DFT results

Q: What does GGA-PBEsol give for ordered Sn0.5Ge0.5O2 (P-421m, No. 113) (+1.12% shear strain between [100] and [001])?
A: The energy difference ΔE with respect to the unstrained lattice is 0.451 meV per atom and the shear stress is 1.178 GPa.

Q: What does PET-MAD-S 1.6 (machine-learned potential) give for an ultrathin sheet of YCI (+3% uniaxial strain in its plane, at right angles to a shortest lattice vector)?
A: The energy difference ΔE with respect to the unstrained lattice is 4.338 meV per atom and the σ_2D (uniaxial, tensile positive) is 1.962 N/m.

Task: estimate the PET-OMat-S (machine-learned potential) result for InSc2Y3N6 (Cm, No. 8) (-0.75% biaxial strain in the (010) plane).
Answer: energy difference ΔE with respect to the unstrained lattice 1.758 meV per atom and mean biaxial stress (tension positive) -2.768 GPa

Q: What does PET-MAD-S 1.6 (machine-learned potential) give for ordered Zr0.5Ti0.5H (Pm, No. 6) (-1.5% biaxial strain in the (001) plane)?
A: The energy difference ΔE with respect to the unstrained lattice is 3.216 meV per atom and the mean biaxial stress (tension positive) is -3.007 GPa.

Q: What does PET-MAD-S 1.6 (machine-learned potential) give for Sc4InN5 (C2/m) (-1% uniaxial strain along [010])?
A: The energy difference ΔE with respect to the unstrained lattice is 1.349 meV per atom and the uniaxial stress σ (positive in tension) is -3.748 GPa.

Task: estimate the PET-MAD-S 1.6 (machine-learned potential) result for W2Ta2C3N (Fmm2, No. 42) (-4.5% biaxial strain in the (001) plane, other dimensions held).
Answer: energy difference ΔE with respect to the unstrained lattice 106.2 meV per atom and mean biaxial stress (tension positive) -39.38 GPa

Q: What does GGA-PBE give for YNaAsBr (R3m, No. 160) (-2% biaxial strain in the (0001) plane)?
A: The energy difference ΔE with respect to the unstrained lattice is 5.665 meV per atom and the mean biaxial stress (tension positive) is -1.674 GPa.

Task: estimate the CHGNet 0.3.0 (machine-learned potential) result for CaCu5-type LaNi5 (P6/mmm) (-1% biaxial strain in the (0001) plane).
Answer: energy difference ΔE with respect to the unstrained lattice 1.778 meV per atom and mean biaxial stress (tension positive) -2.143 GPa

Task: estimate the PET-MAD-S 1.6+D3(BJ) (machine-learned potential) result for TiS3 (P21/m, No. 11) (+1.5% biaxial strain in the (001) plane).
Answer: energy difference ΔE with respect to the unstrained lattice 3.617 meV per atom and mean biaxial stress (tension positive) 2.051 GPa

Task: estimate the TPSS result for wurtzite BeO (P63mc) (+1.12% shear strain between [0001] and [11-20]).
Answer: energy difference ΔE with respect to the unstrained lattice 0.383 meV per atom and shear stress 1.532 GPa

Q: What does GGA-PBEsol give for Sn3SSe2 (Cmmm, No. 65) (+2.4% shear strain between [100] and [001])?
A: The energy difference ΔE with respect to the unstrained lattice is 0.835 meV per atom and the shear stress is 0.435 GPa.

Q: What does PET-OMAD-S (machine-learned potential) give for Pb2ZrNbO6 (P4/mmm) (+1.2% uniaxial strain along [100])?
A: The energy difference ΔE with respect to the unstrained lattice is 0.823 meV per atom and the uniaxial stress σ (positive in tension) is 1.584 GPa.

Task: estimate the PBE+D3(BJ) result for ordered WS1.5Se0.5 (P3m1, No. 156) (+0.5% biaxial strain in the (0001) plane).
Answer: energy difference ΔE with respect to the unstrained lattice 0.789 meV per atom and mean biaxial stress (tension positive) 1.395 GPa

Task: estimate the non-SCC DFTB (tight binding) result for orthorhombic tridymite (SiO2) (C2221, No. 20) (-1% biaxial strain in the (001) plane).
Answer: energy difference ΔE with respect to the unstrained lattice 0.630 meV per atom and mean biaxial stress (tension positive) -0.725 GPa

Q: What does PET-OMAD-S (machine-learned potential) give for rock-salt AgCl (Fm-3m, No. 225) (+1.5% biaxial strain in the (110) plane)?
A: The energy difference ΔE with respect to the unstrained lattice is 1.069 meV per atom and the mean biaxial stress (tension positive) is 0.569 GPa.

Q: What does MEAM (force field) give for Fe3Mn (Pmm2, No. 25) (-0.8% biaxial strain in the (010) plane)?
A: The energy difference ΔE with respect to the unstrained lattice is 1.282 meV per atom and the mean biaxial stress (tension positive) is -2.205 GPa.

Q: What does PET-MAD-S 1.6 (machine-learned potential) give for Ti2ZrPb3O9 (Pmm2, No. 25) (+2% biaxial strain in the (100) plane)?
A: The energy difference ΔE with respect to the unstrained lattice is 5.035 meV per atom and the mean biaxial stress (tension positive) is 2.827 GPa.

Task: estimate the SevenNet-0 (machine-learned potential) result for an ultrathin sheet of CoCl2 (-1.5% uniaxial strain along a shortest lattice vector).
Answer: energy difference ΔE with respect to the unstrained lattice 0.942 meV per atom and σ_2D (uniaxial, tensile positive) -0.561 N/m

Q: What does GGA-PBE give for NiCoB (Ima2, No. 46) (-1.5% biaxial strain in the (001) plane, other dimensions held) (remark: doubtful)?
A: The energy difference ΔE with respect to the unstrained lattice is 7.073 meV per atom.

Q: What does PBE+D3 give for zinc-blende ZnS (F-43m) (+3% biaxial strain in the (001) plane, other dimensions held)?
A: The energy difference ΔE with respect to the unstrained lattice is 18.48 meV per atom and the mean biaxial stress (tension positive) is 4.476 GPa.

Q: What does r²SCAN+D4 give for BiAlO3 (R-3, No. 148) (-1.2% biaxial strain in the (0001) plane)?
A: The energy difference ΔE with respect to the unstrained lattice is 3.278 meV per atom and the mean biaxial stress (tension positive) is -3.107 GPa.

Task: estimate the MEAM (force field) result for L10 NiFe (P4/mmm) (+3% biaxial strain in the (110) plane, other dimensions held).
Answer: energy difference ΔE with respect to the unstrained lattice 23.21 meV per atom and mean biaxial stress (tension positive) 10.01 GPa

Task: estimate the PET-MAD-S 1.6 (machine-learned potential) result for ordered AlP0.6As0.4 (R3m, No. 160) (+1.5% biaxial strain in the (0001) plane).
Answer: energy difference ΔE with respect to the unstrained lattice 5.079 meV per atom and mean biaxial stress (tension positive) 2.446 GPa

Task: estimate the GGA-PBE result for Mg2BaP2 (P-3m1, No. 164) (-1.2% biaxial strain in the (10-10) plane).
Answer: energy difference ΔE with respect to the unstrained lattice 2.623 meV per atom and mean biaxial stress (tension positive) -1.385 GPa